davemaoite (CaSiO3) (Pm-3m), Co_{Ca} center, 12.5% Co substitution | PBEsol | net spin magnetization integrated over the cell: 3 μ_B
Ni7Ir (Fm-3m), Ru_{Ir} center, 1/4 substitution | SOGGA (remark: doubtful) | net spin magnetization integrated over the cell: 18.54 μ_B
BiFeO4 (I41md), Vac_{Bi}^{×} center, 36-site supercell | HSEsol (remark: doubtful: the cells may be in different spin or electronic states, so their differences needn't come from the stated change) | net spin magnetization integrated over the cell: 21 μ_B | max. atomic spin moment m_s: 3.533 μ_B
2H-WS2 (P63/mmc), Si substituting for S, 1 in 16 | r2SCAN+rVV10 (remark: doubtful: the moment doesn't fit the electron count, so bands are partly filled on this k-mesh) | net spin magnetization integrated over the cell: 0.815 μ_B | max. atomic spin moment m_s: 0.276 μ_B
V5K3O14 (P31m), N_{O} center (site 1 of 4), 1/28 substitution | r2SCAN | net spin magnetization integrated over the cell: 1 μ_B | max. atomic spin moment m_s: 0.664 μ_B
WZnO4 (P2/c), Lu_{W} center, 1/4 substitution | r2SCAN+D3(BJ) | net spin magnetization integrated over the cell: 3 μ_B | max. atomic spin moment m_s: 0.756 μ_B
AlGaN2 (P3m1), neutral N vacancy (next to 1 Al and 3 Ga), 32-atom cell | HSE06+D3(BJ) (remark: doubtful) | net spin magnetization integrated over the cell: 0.500 μ_B | max. atomic spin moment m_s: 0.077 μ_B
Rb2O (R-3m), H_{i}^{×} center, 24-site supercell | HSE06 (remark: doubtful) | net spin magnetization integrated over the cell: 0.500 μ_B | max. atomic spin moment m_s: 0.008 μ_B